Ru (space group P63/mmc), interstitial-substitutional C-P pair (P on the Ru site), supercell: 96 sites, separation: 1.71 Å, shared host neighbors: none, Ru neighbors of C: 3 / DFT-r2SCAN / change in relaxation volume upon pair formation: 0.7 Å³ / maximum host-atom displacement: 0.09 angstrom / C Bader charge: -1.16 e / nearest C–Ru separation: 1.97 angstrom / P Bader charge: 0.64 e / nearest P–Ru separation: 2.26 angstrom